DFT results

| crystal | symmetry | case | functional | remark | result |
|---|---|---|---|---|---|
| ZnHfN2 | P3m1 | (10-12) surface | DFT (r2SCAN) | - | surface energy per unit area 1.52 J/m2 |
| Mn$_{3}$Pt | P6$_{3}$/mmc, hexagonal | - | DFT (r2SCAN) | - | calculated density 10.27 g cm⁻³; decomposition energy (negative if stable) 24 meV/atom; atomization energy per atom 4.30 eV/atom; total DOS at the Fermi energy 0.48 per eV per atom |
| Al$_{4}$MgS$_{7}$ | F$\bar{4}$3m, cubic | - | DFT (r2SCAN) | - | bulk modulus 60 GPa |
| KLuO$_{2}$ | R$\bar{3}$m, rhombohedral | - | DFT (r2SCAN) | - | calculated density 6.72 g cm⁻³; decomposition energy (negative if stable) -166 meV/atom; atomization energy per atom 5.73 eV/atom |
| Er$_{4}$O$_{24}$RbTa$_{2}$TlW$_{4}$ | P2, monoclinic | - | PBE0 | 4f levels left out | calculated minimum direct energy gap 5.24 eV |
| S$_{4}$Sc$_{6}$Zn | Cmcm, orthorhombic | - | DFT (r2SCAN) | - | bulk modulus 94 GPa |
| AlCrF$_{6}$ | R$\bar{3}$, rhombohedral | - | r²SCAN+U | - | ΔE$_{f}$ -3.46 eV/atom |
| SbSeTe | C2/m, monoclinic | - | r²SCAN+D4 | - | calculated minimum direct energy gap 0.44 eV |
| Ca$_{3}$Cl$_{12}$Ge$_{2}$ | C2/m, monoclinic | gap: G0W0 | derived from HSE06, and from the Bethe-Salpeter equation (on r²SCAN's bands, from G0W0's gap), with any spin-orbit correction | - | spin-orbit-corrected transition energy of the lowest dipole-allowed exciton 4.85 eV |
| Sn2BiSb4 | R-3m | - | DFT (r2SCAN) | - | ΔE$_{f}$ 0.06 eV/atom |
| AlSSi | R$\bar{3}$m, rhombohedral | - | r²SCAN+D4 | - | ΔE$_{f}$ -0.68 eV/atom |
| Mg$_{2}$O$_{3}$V | Immm, orthorhombic | - | PBEsol with ACBN0's U's | - | DFT+U band gap with Hubbard U values from ACBN0 3.34 eV |